DFT results

GGA-PBEsol run on Mg2PCl (R3m) finished: volume = 24.8 Å³ per atom